At the PBE level, 4H-ZnS (starting from the P63mc structure) shows an energy relative to the R3m (form 1) phase of 0.36 meV per atom.
According to Stillinger-Weber (force field), hexagonal CdS has an energy relative to the R3m (form 1) phase of 0.00 meV per atom.